{"formula": "orthorhombic Ta5TiGa2C2", "sg": "Amm2", "xc": "DFT-PBEsol", "formation enthalpy [eV atom⁻¹]": -0.59}
{"formula": "Au8Bi2Sb", "sg": "C2/m", "xc": "MS1", "remark": "doubtful: it includes the strain energy of another functional's geometry", "formation enthalpy [eV atom⁻¹]": 0.03}
{"formula": "orthorhombic IrPt3Cu2Al3", "sg": "Pmm2", "xc": "TM", "remark": "doubtful: it includes the strain energy of another functional's geometry", "formation enthalpy [eV atom⁻¹]": -0.10}
{"formula": "trigonal MgCd4Zn3S8", "sg": "P3m1", "xc": "PBEsol+D3(BJ)", "remark": "doubtful: it includes the strain energy of another functional's geometry", "formation enthalpy [eV atom⁻¹]": -0.81}
{"formula": "trigonal InBSb2", "sg": "P3m1", "xc": "DFT-PBEsol", "formation enthalpy [eV atom⁻¹]": 0.34}
{"formula": "monoclinic CaSe2", "sg": "C2/c", "xc": "DFT-HSE06", "remark": "doubtful: it includes the strain energy of another functional's geometry", "formation enthalpy [eV atom⁻¹]": -1.36}
{"formula": "CoBiO", "sg": "R-3m", "xc": "DFT-r2SCAN", "formation enthalpy [eV atom⁻¹]": -0.50}
{"formula": "tetragonal SnSbO4", "sg": "I-4m2", "xc": "DFT-r2SCAN", "formation enthalpy [eV atom⁻¹]": -1.54}